{"compound": "anatase TiO₂", "space_group": "I4₁/amd", "system": "iron replacing titanium (Fe_Ti), charge 0, spin 2, about D2d symmetry, nucleus: Ti with 6 O at 1.89 to 2.01 Å, 3.78 Å from the atom with the most spin, mean of 4 alike", "method": "HSE06", "remark": "not checked against measurements; the sign means little, as η is near 1", "quadrupole coupling constant eQV_zz/h for titanium-47 [MHz]": -6.69, "quadrupole asymmetry parameter": 0.93}
{"compound": "beta-Si3N4", "space_group": "P63/m", "system": "Ti on Si's site next to a vacancy of N, charge -3, spin 1, on the N site with 3 Si at a mean 1.74 Å, about Cs symmetry, nucleus: Ti with 3 N at 2.02 to 2.11 Å and 2 Si at 2.48 Å, part of the defect and with the most spin", "method": "HSE06", "remark": "not checked against measurements; the ground state is unsure", "quadrupole coupling constant eQV_zz/h for titanium-47 [MHz]": 42.1, "quadrupole asymmetry parameter": 0.71}
{"compound": "tetragonal TiSrO₃", "system": "titanium–oxygen divacancy (Vac_Ti–Vac_O), charge -1, spin 1/2, on the O site with 4 Sr and 2 Ti at a mean 2.49 Å, about C1 symmetry, nucleus: Ti with 6 O at 1.85 to 2.08 Å, 3.94 Å from the atom with the most spin", "method": "r2SCAN on HSE06 geometries", "remark": "this charge is never the stable one; some of the distortion may be the host's own", "quadrupole coupling constant eQV_zz/h for titanium-47 [MHz]": 7.01, "spin density integrated over the atom's Voronoi cell [electrons]": -0.005}
{"compound": "4H-SiC", "system": "carbon vacancy defect paired with titanium replacing silicon (Vac_C–Ti_Si), 4H polytype, charge -1, spin 1/2, on the hexagonal site of C and the quasi-cubic site of Si, about Cs symmetry, nucleus: Ti with 3 C at 2.07 to 2.19 Å and 1 Si at 2.63 Å, part of the defect and with the most spin", "method": "r2SCAN on HSE06 geometries", "remark": "not checked against measurements", "quadrupole coupling constant eQV_zz/h for titanium-47 [MHz]": -5.86}
{"compound": "HfZrO4", "space_group": "Pc", "system": "Ti on Hf's site, polar orthorhombic phase, Hf and Zr in alternate (001) planes, charge +1, spin 1/2, about C1 symmetry, nucleus: Ti with 7 O at 1.89 to 2.30 Å, part of the defect, 2.14 Å from the atom with the most spin", "method": "HSE06", "remark": "not checked against measurements; a lower, rearranged state exists", "quadrupole coupling constant eQV_zz/h for titanium-47 [MHz]": 32.8, "quadrupole asymmetry parameter": 0.70}
{"compound": "c-Si", "system": "titanium substitutional (Ti_Si), charge -1, spin 1/2, about D2d symmetry, nucleus: Ti with 4 Si at 2.50 Å, part of the defect and with the most spin", "method": "HSE06", "remark": "not checked against measurements; sensitive to the k-mesh", "quadrupole coupling constant eQV_zz/h for titanium-47 [MHz]": 25.2, "quadrupole asymmetry parameter": 0.00}
{"compound": "Si₂N₂O", "space_group": "Cmc2₁", "system": "titanium replacing silicon (Ti_Si), charge -2, spin 1, about C1 symmetry, nucleus: Ti with 1 O at 1.91 Å and 3 N at 2.05 to 2.08 Å, part of the defect and with the most spin", "method": "PBEsol on HSE06 geometries", "remark": "not checked against measurements; this charge is never the stable one; the ground state is unsure", "quadrupole coupling constant eQV_zz/h for titanium-47 [MHz]": -15.9}
{"compound": "baddeleyite-type HfO₂", "system": "oxygen vacancy defect paired with titanium replacing hafnium (Vac_O–Ti_Hf), charge -2, spin 1, on the O site with 4 Hf at a mean 2.20 Å, about C1 symmetry, nucleus: Ti with 6 O at 2.13 to 2.29 Å, part of the defect and with the most spin", "method": "r2SCAN on HSE06 geometries", "remark": "not checked against measurements; the sign means little, as η is near 1", "quadrupole coupling constant eQV_zz/h for titanium-47 [MHz]": 16.6}
{"compound": "wurtzite GaN", "space_group": "P6₃mc", "system": "interstitial titanium (Tiᵢ), charge +3, spin 1/2, about Cs symmetry, nucleus: Ti with 6 N at 1.83 to 2.68 Å and 5 Ga at 2.46 to 2.58 Å, part of the defect and with the most spin", "method": "DD-PBE0 on HSE06 geometries", "remark": "not checked against measurements", "quadrupole coupling constant eQV_zz/h for titanium-47 [MHz]": 23.0}
{"compound": "m-ZrO₂", "system": "titanium replacing zirconium (Ti_Zr), charge -2, spin 1, about C1 symmetry, nucleus: Ti with 7 O at 2.15 to 2.35 Å, part of the defect and with the most spin", "method": "HSE06", "remark": "not checked against measurements", "quadrupole coupling constant eQV_zz/h for titanium-47 [MHz]": -20.1, "quadrupole asymmetry parameter": 0.81}